Compound; Symmetry; Case; lab value; Theory; Remark; Result
MnReS4; P-1; -0.75% uniaxial strain along [001]; -; MACE-MPA-0+D3(BJ) (machine-learned potential); -; "E_strained − E_unstrained 0.497 meV atom⁻¹; applied uniaxial stress (σ > 0 for tension) -1.222 GPa"
tetragonal SnSi4C5; I-4m2, no. 119; +5.4% shear strain between [100] and [001]; -; DFT-PBE; doubtful; reciprocal of the direction-averaged inverse hole effective mass 0.700 m₀
orthorhombic In2Sb2SeSTe4; Imm2, no. 44; -; -; PET-OMat-S (machine-learned potential); -; average volume per atom 29.5 A^3/atom
trigonal Ga3PAs2; P3m1, no. 156; on the lattice of Al3PAs2; -; DFT-PBE; -; bulk elastic modulus 68 GPa
FeB-type MnB; Pnma; -; formation enthalpy -75.3 kJ/mol (298 K); DFT (LDA); -; formation energy from the elements -0.57 eV atom⁻¹
orthorhombic MgZnO2; Pmn21, no. 31; -; -; r²SCAN+rVV10; doubtful: it includes the strain energy of another functional's geometry; formation energy from the elements -2.25 eV atom⁻¹
monoclinic Mg2GeSiO6; Cc, no. 9; +4.5% shear strain between [100] and [010]; -; PBE+D3(BJ); -; CBM effective mass 0.43 m₀
monoclinic TiVO4; P21/m, no. 11; -1% uniaxial strain along [010]; -; MACE-MPA-0+D3(BJ) (machine-learned potential); -; average volume per atom 16.6 A^3/atom
ScInN2; Pmm2; -; -; DFT-PBEsol; -; average volume per atom 11.9 A^3/atom
Hf3SiO8; Cmmm; Pmmm order; -; DFT-r2SCAN; -; total energy with respect to the Immm-ordered phase -5.701 meV atom⁻¹
MnCoPtNi; Pmm2; +1% biaxial strain in the (100) plane; -; DFT-PBEsol; -; magnetic moment 1.51 μ_B/atom
rhombohedral Pb2Pd3Ge; R-3m, no. 166; -; -; DFT (LDA); -; density of states within about 0.2 eV of the Fermi energy 0.532 states/eV per atom
hexagonal Li2Fe3TeO8; P63mc, no. 186; at 1.5 GPa; -; DFT-PBEsol; -; "density of states within about 0.4 eV of the Fermi energy 0.575 states/eV per atom; DOS spin polarization near E_F -29.58 %; largest local magnetic moment (spin contribution) 3.450 μB"
triclinic InAl2GaAs3Sb; P1, no. 1; P1 order with 58% unlike pairs; -; DFT-r2SCAN; -; formation energy from the elements -0.43 eV atom⁻¹
rhombohedral Si7C6Ge; R3m, no. 160; -; -; rSCAN; -; density of states within about 0.4 eV of the Fermi energy 0.118 states/eV per atom
Ga7AlP8; P-4m2; -1.2% biaxial strain in the (001) plane; -; DFT-PBEsol; -; perpendicular strain ε_⊥ along the (001) normal 1.086 %